## Si (001) (2×1 phase, H-capped elsewhere), band of the Si-Cl stretch of Cl bonded to Si (the lower in wavenumber of 2 such; 2 modes per cell) at the reacting site after the step SiH2Cl2(g) → SiH2Cl* + Cl* (at the two atoms of one dimer (bare Si and bare C)), slab model with a cell area of 2.4 nm²
rev-vdW-DF2 results
remark: not checked against measurements; the product may have lower forms; less sure, as it couples to atoms that were held
IR intensity per cell with the field normal to the surface: 19 km/mol